Compound & Symmetry & System & Method & Remark & Result \\
\hline
Si3H8(a) → SiH3SiH2(a) + SiH3(a) on Si-terminated CoSi2(111) with 3.6 adsorbed CO per nm² & - & slab area 1.12 × 10⁻¹⁴ cm² per cell & optB88-vdW//rev-vdW-DF2 & the same calculation in rev-vdW-DF2 missed its lab check on clean surfaces' barriers & E_TS − E_IS, with the adsorbed reactant as initial state 0.98 eV; TS energy vs. gas-phase reactant 0.33 eV; E_TS(covered) − E_TS(clean), both relative to the gas phase 0.07 eV \\
wurtzite aluminum nitride & P6_3mc & Cr_Al defect, charge +2, spin 1/2, about Cs symmetry, nucleus: Al with 4 N at 1.87 to 1.97 Å, 3.12 Å from the atom with the most spin, mean of 2 alike & DD-PBE0 on HSE06 geometries & the isotropic part lacks core polarization & ²⁷Al isotropic hyperfine coupling constant 10.3 MHz; b(²⁷Al) = (A_∥ − A_iso)/2 1.45 MHz \\
rocksalt lead selenide & - & Ru_Pb defect & HSE06 & this method missed its lab check & upper limit of the stable charge-state range 1 e; q_min (lowest stable charge state) 0.00 e \\
clean (0001) surface of ruthenium & - & band of the in-plane vibration of H bonded to three Ru (the lower in wavenumber of 2 such; one mode per cell) at the reacting site before the step SiH3* → SiH2* + H* (earlier: SiH4 dissociates at its bond to H), computational cell 1.0 nm² in area & rev-vdW-DF2 & not checked against measurements; other bonds also changed, which the equation doesn't show & I_IR per cell (E ⊥ surface) 0.0 km/mol \\
HfO2 on (001) silicon & - & Si atom (bonded to 1 O at 1.60 Å and 3 Si at 2.33 to 2.53 Å; bonded to the added O; 0.5 Å into the Si from the interface) at a Si dangling bond (backed by three Si) with added O (charge -1; 0.1 Å into the amorphous HfO2 from the interface) in a stack & r2SCAN ΔSCF on HSE06 geometries & atoms' shifts narrowly missed their lab check; one small model of the interface; the frozen core made Si's shifts 12% too large in test molecules & Si 2p core-level shift relative to the mean binding energy inside defect-free Si 0.36 eV \\
anatase TiO2 (I41/amd) with H on 0.781% of the O sites (4.6×10²⁰ cm⁻³) & - & periodic array of neutral dopants, at the undoped r2SCAN lattice, no spin-orbit coupling & r²SCAN & the same calculation in HSE06 missed its lab check & calculated band gap change of the undoped host at the same electron concentration in a jellium background 0.021 eV; conductivity effective mass of the undoped host with an equal electron concentration in jellium 0.773 m_e; Drude plasma frequency of the pristine host with the same electron concentration and a uniform compensating background 0.903 eV \\
clean (111) surface of palladium & - & F atom (bonded to 2 Pd of the surface) of reacted ClF3 (split into Cl (on Pd) and 3 × F (on Pd)), adsorbate coverage of 0.95 per nm² & RPBE ΔSCF on r2SCAN+rVV10 geometries & not checked against measurements; other products may be lower & ΔE_B(F 1s) + Φ(adsorbate-free surface), relative to the average over 3 F bonded to Cl in gaseous ClF3 -5.98 eV \\
adsorbate-free θ-phase TaN(0001) with Ta as the top layer & - & ordered monolayer of the carboxylic acid C19H38O2 (R-COOH → RCOO* + ½ H2, R = octadecyl), molecules packed at 3.84 per nm², 2 to a cell & r2SCAN+rVV10 on rev-vdW-DF2 geometries & not checked against measurements & surface work function prior to functionalisation 5.24 eV \\
ZB gallium arsenide & - & nearest-neighbor B_Ga–H_i pair, charge 0, spin 1/2, about C3v symmetry, nucleus: As with 4 Ga at 2.44 to 2.46 Å, 3.74 Å from the atom with the most spin, mean of 3 alike & HSE06 & - & eQV_zz/h at the ⁷⁵As nucleus -4.15 MHz; η 0.19; spin-up minus spin-down electron count in the atom's Voronoi cell 0.028 electrons; atomic s spin population ρ_s (PAW sphere) 0.002 electrons; site-projected net spin of p character (PAW sphere) 0.013 electrons; d-projected spin magnetization within the atom's PAW sphere 0.001 electrons \\
gaseous ZnCl(hfac) & - & name: chloro(hexafluoroacetylacetonato)zinc & binary-encounter-Bethe (BEB) theory on G0W0 levels//ωB97X-D3(BJ) & not checked against measurements & electron energy at the ionization cross section maximum 106 eV \\
c-indium(III) oxide & - & nearest-neighbor Mo_In–F_i pair, charge +1, spin 1/2, on the In site with 6 O at a mean 2.19 Å, about C1 symmetry, nucleus: F with 1 Mo at 2.07 Å, 2 In at 2.21 to 2.37 Å and 2 O at 2.30 to 2.36 Å, part of the defect, 2.07 Å from the atom with the most spin & HSE06 & in a test radical the isotropic part was over 25% off the all-electron value & ¹⁹F isotropic hyperfine interaction A_iso 7.87 MHz; anisotropic hf coupling A_aniso of ¹⁹F (A∥ = A_iso + 2A_aniso) 21.6 MHz \\
galena (PbS) & Fm-3m & Er on Pb's site, in the growth that favours it most, with chemical potentials relative to the elements of -3.95 eV for Er and 0 eV for Pb & r2SCAN+rVV10 with HSE06 band edges & the guest's 4f shell is frozen; not checked against measurements & defect formation energy of the +1 charge state for E_F at the valence band edge -0.60 eV; E_form (E_F at midgap) -0.20 eV \\
β-Si3N4(0001) with 6.0 F per nm² and 6.0 NH per nm² & - & one impact of a neutral 50 eV Ar atom, impinging along the normal, aimed 0.1 Å from the highest Si, with the line 0.93 Å from an F atom 1.1 Å over the top and 0.10 Å from an Si atom 0.1 Å under the top, surface at 0 K, at maximum projectile force & r2SCAN molecular dynamics & one trajectory, not a mean & force acting on the projectile 42.9 eV/Å; d(projectile–nearest Si) 1.53 Å; depth of the impinging particle referenced to the topmost atom of the host (positive downwards) -1.13 Å; E_kin of the projectile 11.52 eV \\
a-InGaZnO (In:Ga:Zn = 2:3:1) & - & O atom (neighbours Ga at 1.94 Å (which has 4 O), Ga at 2.00 Å (4 O), In at 2.16 Å (6 O), In at 2.52 Å (6 O); 1.98 Å from the defect) at an O vacancy (charge 0; the missing O was bonded to 1 In and 2 Ga; nearest metals In at 1.6 Å, Ga at 1.8 Å, Ga at 2.1 Å, In at 2.9 Å and In at 3.6 Å) & r2SCAN ΔSCF & not checked against measurements; a learned potential made the glass & O 1s core-level binding energy shift relative to the O average in the defect-free film 0.14 eV \\
monoclinic hafnia & P2_1/c & nearest-neighbor Ba_Hf–F_O pair, O site type: 3 × Hf at mean 2.08 Å, spin polarization 0 μB at q = +1 and 1 μB at q = 0 & HISS & a lower electronic state was found; one charge is never the lowest (negative U); the carrier changes its orbital on the way; the host also self-traps holes; such barriers missed their lab check, and real ones can be far lower & classical hole capture barrier at charge 0 from the configuration coordinate diagram 0.12 eV; activation barrier for capture of a hole at charge 0, Marcus model 0.17 eV \\
gas-phase silylation Ta((CH3)3CN)(N(CH3)2)3 + SiH2Cl2 → Ta((CH3)3CN)(N(CH3)2)2(SiHCl2) + HN(CH3)2 & - & - & r2SCAN-D4//ωB97X-D3(BJ) & not checked against measurements & enthalpy barrier at 298 K with respect to the free reactants on the singlet potential energy surface 77.4 kJ mol⁻¹ \\
c-boron nitride & - & Cr_B defect, charge -1, spin 2, about Cs symmetry, nucleus: Cr with 4 N at 1.84 to 1.87 Å, part of the defect and with the most spin & DD-PBE0 on HSE06 geometries & - & spin-up minus spin-down electron count in the atom's Voronoi cell 3.253 electrons \\
a-InGaZnO (In:Ga:Zn = 4:1:1) & - & O atom (bonded to 2 In and 1 Ga; 3.02 Å from the defect) at an O vacancy holding two H (charge 0; as two H on metals; the missing O was bonded to 3 In and 1 Zn; nearest metals In at 2.2 Å, Zn at 2.2 Å, In at 2.3 Å, In at 2.5 Å and Ga at 3.2 Å) & r²SCAN & not checked against measurements; a learned potential made the glass; with the core hole its sign may differ & initial-state oxygen 1s core-electron binding energy minus its mean value in the film without defects -0.31 eV; O 1s binding energy shift in the initial-state approximation, relative to the same atom without the defect -0.07 eV \\
hydroxylated α-cristobalite SiO2(101) (single silanols, 4.9 OH/nm²) & - & band of the O-H stretch of weakly hydrogen-bonded OH bonded to Si (the lower in wavenumber of 2 such; 3 modes per cell) at the reacting site before the step O-SiMe3* + WF6 → O-WF5* + SiMe3F (earlier: SiMe3(NMe2) binds at O-H and loses NMe2 as HNMe2), computational cell 1.6 nm² in area & r2SCAN+rVV10 & such values missed their lab check in r2SCAN+rVV10; rough for a hydrogen-bonded group & fundamental frequency in the Morse oscillator model 3495 cm^-1 \\
bare Co(0001) & - & surface Co atom (bonded to 9 Co, and to Cl of the adsorbate; level with the adsorbate-free surface's top heavy atom; one of 8 alike) beside reacted WCl6 (split into Cl4W (on Co) and 2 × Cl (on Co)), coverage 1.19 per nm² & PBEsol ΔSCF on r2SCAN+rVV10 geometries & its lab check passed, but had no case like this; other products may be lower; about the mean of a spin-split line & Co 2p3/2 relative binding energy (substrate line set to zero) -0.25 eV \\
4H-silicon carbide & - & nearest-neighbor C_Si–Sc_Si pair, 4H polytype, charge -1, C1 symmetry, local vibrational mode: the 2nd highest of 5, mostly of atoms other than the defect's C, in a phonon gap & HSE06 at r2SCAN's lattice & its lab check passed, but had no case like this & harmonic frequency calculated in the 96-atom host supercell with one k-point 717 cm^-1 \\
ditungsten nitride & I4_1/amd & freestanding nanowire (growth direction [110], diameter 0.78 nm), 24 atoms per unit cell, composition W16N8 & PBEsol on rescaled r2SCAN geometries & not checked against measurements; partly reconstructed from the ideal cut & excess energy with respect to bulk at 0 K 1.135 eV/atom; surface excess energy based on nominal area at 0 K 2.96 J/m2 \\
α-Al2O3 & R-3c & Re on Al's site, net spin 1 μB at charge +3 and 2 μB at charge +2 & r2SCAN + one-dimensional multiphonon theory with HSE06 coupling & the repulsion is overstated; such values missed their lab check badly, and real capture can be far faster & hole capture cross-section σ_p at room temperature via direct multiphonon emission, defect charge q = +2 before capture 5e-22 cm² \\
H/Rh(100) penetration TS & - & 10.4 atoms of H per nm² adsorbed (6 per cell), weakest-bound atom between its most favourable site at most 2.15 Å below the surface and its most favourable site 2.15–4.3 Å below, the others remaining on the surface & rev-vdW-DF2 & the saddle leads to a state with another adatom moved & max. host atom displacement (combined effect of all H in the cell) 0.15 Å; lattice distortion energy of the host per cell, induced by all H atoms together 0.38 eV \\